Calculated properties

HSE06 predicts that TaMoSi2C4 [P3m1] (at 4 GPa) has a density of states within about 0.2 eV of the Fermi level of 0.297 states/eV per atom.
vdW-DF3-opt2 predicts that Ca2N2F [C2/c] (on the lattice of Ba2N2F) has a density of states within about 0.2 eV of the Fermi level of 0.470 states/eV per atom.
PBEsol gives Sc3CoIn2 intermetallic [#123] (+2.4% biaxial strain in the (110) plane) a calculated band gap of 0.00 eV.
SevenNet-l3i5 (machine-learned potential) gives Y5SbP4 [#71] a volume of 24.3 Å³ per atom.
PBEsol predicts that Cu2HgSnSe2Te2 [#42] has an energy of formation of -0.17 eV per atom.
r²SCAN gives the mercury scandium gold silicide HgScAu2Si2 [#187] (+1.5% biaxial strain in the (0001) plane) a volume of 18.7 Å³ per atom.
MACE-MPA-0 (machine-learned potential) gives CaZrSn2O7 [C2] a bulk modulus of 94 GPa.
PBEsol gives MgHgSeTe [#156] an energy of formation of -0.57 eV per atom.